We ran DFT (LDA) on Ti-doped layered hexagonal GaN with charge-compensating cation vacancies (Ti on 12.5%, vacancies on 4.17% of cation sites), layers held flat (zero stress, one Ga40Ti6N48 special quasirandom structure (SQS)) (remark: the same calculation in HSE06 missed its lab check) and found that its theoretical band gap Eg (counting any defect levels) is 1.48 eV.
We ran HSE06 on r2SCAN+rVV10 geometries on polar o-ZrO2 with 3.12% of the cations replaced by Mg and 1.56% of the O sites left vacant as compensation (-1% biaxially strained (001) film, disorder represented by a single Zr31MgO63 SQS, concerted polarization flip via Pbcm as the oxygens pass between cations from one side of their plane to the other) (remark: not checked against measurements) and found that its energy barrier for polarization reversal is 151.1 meV per formula unit.
We ran DFT-r2SCAN on a Ga atom (bonded to 4 O; 2.69 Å from the defect) at an O vacancy holding one H (charge -1; as H on metal; the missing O was bonded to 1 In, 1 Ga and 1 Zn; nearest metals Zn at 1.6 Å, In at 2.0 Å, Ga at 2.5 Å, Zn at 3.1 Å and Zn at 3.5 Å) in amorphous InGaZnO4 generated with a cooling rate of 270 K/ps (remark: not checked against measurements; a learned potential made the glass; it may ionize in a larger cell; metals trap two of the electrons, and in HSE06 such forms are almost never as stable as charge +1; includes a lasting rearrangement of the glass; without the cell's charged background, about 0.2 eV higher per unit of positive charge; with the core hole its sign may differ) and found that its initial-state Ga 1s core-level binding energy shift relative to the Ga average in the defect-free film is -0.13 eV and its initial-state Ga 1s core-level binding energy shift relative to the same atom in the defect-free structure is 0.12 eV.
When an unsupported Ø 0.55 nm nanowire with [110] axial orientation, made of cubic ruthenium monosilicide (RuSi) [Pm-3m] (8 atoms/cell, cell formula Ru4Si4, 300 K, I ∥ wire axis) is calculated with RPBE on rescaled r2SCAN geometries (remark: not checked against measurements), the conductance in the ballistic limit (Fermi energy shifted by -0.2 eV) is 3.85 G₀, the conductance in the ballistic limit (Fermi energy shifted by -0.1 eV) is 3.15 G₀, the conductance in the ballistic limit (Fermi energy shifted by +0.1 eV) is 2.22 G₀ and the conductance in the ballistic limit (Fermi energy shifted by +0.2 eV) is 3.74 G₀.
We ran r2SCAN on r2SCAN+rVV10 geometries on one Cl2 molecule in methyl-terminated OSG (SiCOH) with Me/Si ≈ 0.67 (Si27C18O45H54 cell) (at the migration bottleneck of one glass model, centred 1.84 Å from the nearest atom before gas insertion, tightest contact 2.53 Å from guest Cl to host H) (remark: not checked against measurements; the glass is a bond-switching model; for the intact gas, which may also react with the glass; a lower path may be missing) and found that its permeation activation energy EP (maximum along the most favorable pathway through the glass, measured from the free gas) is 0.72 eV and its diffusion activation energy ED (maximum along the most favourable pathway through the glass, measured from the most stable site) is 0.89 eV.
We ran detailed balance with unit sticking on optB88-vdW//rev-vdW-DF2 on BHCl2 on Rh(211) (remark: the same calculation in rev-vdW-DF2 missed its lab check on binding energies; some starts fell apart, so it may be short-lived) and found that its log10 of the thermal desorption rate constant k_des in s⁻¹ at 200 °C is -3.7, its log10 of the thermal desorption rate constant k_des in s⁻¹ at 300 °C is -0.1 and its log10 of the thermal desorption rate constant k_des in s⁻¹ at 400 °C is 2.3.
When anatase-type TiO2 with Zr occupying 1 of the Ti sites in 8 formula units (-2% biaxially strained (101) film, Cm structure) is calculated with r2SCAN+rVV10 (remark: not checked against measurements), the oxygen character of the valence-band-edge states is 0.97 and the proportion of the conduction band edge derived from titanium states is 0.97.
We ran ωB97X-D3(BJ) on gaseous TiF(OH)⁺ (doublet, cation of: fluoro(hydroxo)titanium) and found that its zero-point energy correction is 0.414 eV.
When heavily doped SiGe (F-43m) with 1.56% substitution of Si by Bi ([Bi] = 3.7×10²⁰ cm⁻³) (ordered alloy, neutral dopants in a periodic supercell, undoped r2SCAN lattice parameters) is calculated with DFT-r2SCAN (remark: not checked against measurements), the mean normal strain (εxx + εyy + εzz)/3 on freeing the cell is 0.192 %, the (Δa/a)/N_dopant is 5.24 Å3 and the theoretical strain-only band gap change ΔEg on doping is 0.009 eV.
When a surface O atom (bonded to H and Hf, and to Mo of the adsorbate; 0.1 Å below the adsorbate-free surface's top heavy atom) beside intact adsorbed MoO2Cl2 on amorphous HfO2 with 6.7 OH groups/nm² (adsorbate coverage of 0.84 per nm²) is calculated with r2SCAN+rVV10 (remark: one small patch, and a learned potential made the glass), the d_O-H is 0.96 Å, the d_O-Hf is 2.12 Å and the d(O–Mo_ads) is 2.27 Å.
When the gas-phase dissociative ionization e⁻ + SiEtF → SiF + C2H5⁺ + 2 e⁻ is calculated with CCSD(T)//ωB97X-D3(BJ) (remark: not checked against measurements), the thermochemical onset at 0 K is 11.12 eV.
We ran RPBE//rev-vdW-DF2 on the step in which adsorbed CH3C(CH)CHC(CH2)CH3 and adsorbed O react to give adsorbed CH3C(C)CHC(CH2)CH3 and adsorbed OH on Ru(0001) (remark: not checked against measurements) and found that its reaction energy E_rxn, non-interacting separate adsorbates is 0.26 eV.
We ran optB88-vdW//rev-vdW-DF2 on the reaction Mo(N(CH3)2)4(g) + 8 H2O(g) → Mo(s) + 8 CO(g) + 20 H2(g) + 2 N2(g) (remark: this method missed its lab check, putting depositions too far uphill) and found that its reaction energy (electronic) is 15.31 eV, its Gibbs reaction energy at 200 °C, all gases at 1 bar each is -1.94 eV, its Gibbs reaction energy at 300 °C, all gases at 1 bar each is -4.64 eV and its Gibbs reaction energy at 400 °C, all gases at 1 bar each is -7.38 eV.
When one Cu atom on free-standing monolayer 1H-WSe2 with two neighbouring Se vacancies in the upper face (at the transition state for passing through) is calculated with r2SCAN+rVV10, the energy penalty for distorting the sheet is 3.98 eV.
We ran PBE0-D3(BJ)//ωB97X-D3(BJ) on the gas-phase dissociative ionization e⁻ + Lu(OH)2 → Lu(OH) + OH⁺ + 2 e⁻ (remark: not checked against measurements) and found that its thermochemical onset at 0 K is 17.45 eV.
We ran ωB97M-V//ωB97X-D3(BJ) on GeH(GeH3)⁺ → H⁺ + Ge(GeH3) in the gas phase (remark: not checked against measurements) and found that its dissociation energy D_0 is 8.17 eV.